First-principles data

Na₄HF₃ (Pm3̄m), Ca_Na center (next to 4 F and 2 H), 1 out of 16
functional: r²SCAN
remark: doubtful
substitutional energy: 1.6 eV

TiAgCuAl₉ (P4mm), Sn_Al center (next to 8 Al, 2 Cu and 2 Ti), 1 out of 36
functional: r²SCAN
substitutional energy: 0.9 eV

PdSnSe₄ (C2/m), As_Se center (next to 2 Pd and 1 Sn), 1 out of 24
functional: vdW-DF-cx
remark: doubtful: it includes the strain energy of another functional's geometry
substitutional energy: 0.7 eV

Hf₃Zr₂Ge₃ (P6₃/mcm), Sc_Zr center, 1 out of 8
functional: GGA-PBEsol
remark: doubtful
substitutional energy: 0.0 eV

Zr₄AuSnC₂ (P6̄m2), Pt_Au center, 1 out of 4
functional: r2SCAN+SOC
remark: doubtful: it includes the strain energy of another functional's geometry
substitutional energy: -0.4 eV

Ru₄FeAl₃ (P4/mmm), Mn_Fe center, 1 out of 4
functional: GGA-PBEsol
substitutional energy: -0.4 eV

LaZnAl2Si (I4mm), Hf substituting for La, 1 in 9
functional: mBEEF
remark: doubtful: it includes the strain energy of another functional's geometry
substitutional energy: 2.7 eV

α-NiMoO4 (C2/m), Au substituting for Mo (site 2 of 2), 1 in 4
functional: HSE
substitutional energy: 13.3 eV

HfPt2S3Se3 (P3m1), Sb substituting for Se (site 2 of 3), 1 in 12
functional: PET-OMat-S+D3(BJ) (machine-learned potential)
substitutional energy: 2.3 eV

Ti₄Mo₂Si₅ (C2/c), Ge_Si center (next to 4 Mo, 3 Si and 3 Ti), 1 out of 20
functional: PET-OMat-S (machine-learned potential)
substitutional energy: 0.5 eV

FeNiGa₂ (P4/mmm), Ru_Fe center, 1 out of 8
functional: MACE-MPA-0 (machine-learned potential)
remark: doubtful: it relaxed to a cell whose proportions differ from the given one's by over 8%
substitutional energy: -0.5 eV

Mg2VO4 (Fd-3m), Pd substituting for V, 1 in 4
functional: r²SCAN
remark: doubtful
substitutional energy: 6.9 eV

BaCo₂N₂ (I4/mcm), O_N center, 1 out of 12
functional: SOGGA11
substitutional energy: -1.0 eV

Pt3Al (Pm-3m), Mo substituting for Al, 1 in 8
functional: MACE-MPA-0 (machine-learned potential)
substitutional energy: 1.4 eV

Sc₃CoGa₃Ge₂ (P31m), Cu_Ge center, 1 out of 6
functional: PET-OMat-S (machine-learned potential)
substitutional energy: 0.7 eV

PdFeCl4 (I-4), Al substituting for Fe, 1 in 4
functional: GGA-PBEsol
substitutional energy: -2.5 eV